First-principles data

RPBE run on gallium(III) oxide in C2/m, β-gallia-type structure, axes b < c < a, β = 104°, in hydrostatic tension finished: hydrostatic tensile stress at a mean linear strain of 0.8% = 3.28 GPa, hydrostatic tensile stress at a mean linear strain of 1.4% = 5.56 GPa, hydrostatic tensile stress at a mean linear strain of 1.7% = 6.51 GPa, hydrostatic tensile stress at a mean linear strain of 2% = 7.52 GPa, hydrostatic tensile stress at a mean linear strain of 2.5% = 9.01 GPa, hydrostatic tensile stress at a mean linear strain of 3% = 10.4 GPa
RPBE run on molybdenum in Im-3m, in hydrostatic tension (remark: past the first instability in r2SCAN) finished: hydrostatic tensile stress at a mean linear strain of 18% = 40.0 GPa, hydrostatic tensile stress at a mean linear strain of 20% = 39.0 GPa
DFT-PBEsol run on Ir in Fm-3m, in hydrostatic tension finished: hydrostatic tensile stress at a mean linear strain of 0.8% = 8.72 GPa, hydrostatic tensile stress at a mean linear strain of 2% = 19.8 GPa, hydrostatic tensile stress at a mean linear strain of 4% = 33.7 GPa, hydrostatic tensile stress at a mean linear strain of 6% = 43.2 GPa